Simulation summary

Q: What does r²SCAN give for hexagonal Ti₃Si (P6₃/mmc)?
A: The L* (CIELAB colour) is 80, the a* is -2, the b* is 4 and the C* is 5.

Task: estimate the r²SCAN result for tetragonal SrMg₂Ge (P4/nmm).
Answer: L* (CIELAB colour) 77, a* -7, b* -4 and C* 8